DFT results

Ba3SnHf2O9 (P4/mmm), at 1.5 GPa by TPSS → mean electron mass 0.44 m_e
Nb3Se2 (niobium selenide) (I4/mmm, No. 139), +3% biaxial strain in the (001) plane, other dimensions held by SOGGA → density of states within about 0.2 eV of the Fermi level 0.503 states/eV per atom
HfPt6Ge6 (hafnium platinum germanide) (P6/mmm, No. 191) by HSE06 → density of states within about 0.4 eV of the Fermi level 0.384 states/eV per atom
BaMgAg2P2O8 (P-3, No. 147) by SevenNet-0 (machine-learned potential) → volume 13.1 Å³/atom
BaNi4O7 (barium nickel oxide) (P6_3/m, No. 176) by HSE06 → net moment 0.33 μB/atom
Zr2MnIr2CuAl2 (Fmm2), +1.5% biaxial strain in the (100) plane by MS-PBEl → density of states within about 0.4 eV of the Fermi level 0.366 states/eV per atom
TiRu3CN3 (P3m1, No. 156), on the lattice of TiNb3CN3 by PBEsol → density of states within about 0.2 eV of the Fermi level 0.803 states/eV per atom
intermetallic Pb7Bi2 (P-31m, No. 162) by r2SCAN+SOC → volume 31.6 Å³/atom
Ga3Sn2 (R-3m) by MACE-MPA-0 (machine-learned potential) (remark: without LO-TO splitting) → top optical phonon 147 cm-1
C4H20B4Br2N2O6 (P-1, No. 2), at 3 GPa by rVV10 → volume 8.4 Å³/atom
Be3HgZn3S7 (beryllium mercury zinc sulfide) (R3m, No. 160) by PBEsol → volume 17.8 Å³/atom
Pb3Si (lead silicide) (Pmma, No. 51) by PBEsol → volume 35.1 Å³/atom
ZrTi2GeO8 (Cm), at 2.5 GPa by HSEsol → calculated band gap 4.04 eV
Ti2MnRh2PdGa2 (P-4m2, No. 115) by r2SCAN → bulk modulus 204 GPa
intermetallic IrNiPd4 (Amm2, No. 38) by vdW-DF2 → volume 16.1 Å³/atom
LaAuSe (lanthanum gold selenide) (P4/nmm, No. 129) by MS0 (remark: doubtful: it includes the strain energy of another functional's geometry) → energy of formation -1.19 eV/atom
Mn6Bi2P (manganese bismuth phosphide) (P-62m, No. 189), spins ferromagnetic by r2SCAN (remark: doubtful: it relaxed to a cell whose proportions differ from the given one's by over 8%) → energy of formation -0.05 eV/atom
intermetallic Hf9Co11 (I4/m, No. 87) by r2SCAN → density of states within about 0.4 eV of the Fermi level 0.709 states/eV per atom
3R-NbS2, +2% uniaxial strain along [11-20] by r2SCAN+D3(BJ) → mean Fermi velocity 2.177 10⁵ m/s, energy relative to the unstrained cell 3.582 meV/atom, uniaxial stress, positive in tension 2.968 GPa
intermetallic Ti4MoIr3 (I4/mmm, No. 139) by r2SCAN → bulk modulus 232 GPa
CuAuAl2Te4 (copper gold aluminum telluride) (I-4, No. 82), at 2 GPa by LDA → mean electron mass 0.07 m_e
CuNi2IO6 (R3, No. 146) by HISS → net moment 0.40 μB/atom
La3GeN2 (I4/mmm) by PET-OMat-S (machine-learned potential) (remark: without LO-TO splitting) → top optical phonon 457 cm-1
LaN2 (lanthanum nitride) (Fm-3m, No. 225) by PBEsol → density 5.823 g/cm³, mean distance to the nearest neighbour 2.491 Å, lattice constant a 5.753 Å, mean distance from the La site to its 8 nearest neighbours 2.491 Å